- Hf4S4Te3Se, nanosheet: LDA workfunction 5.0 eV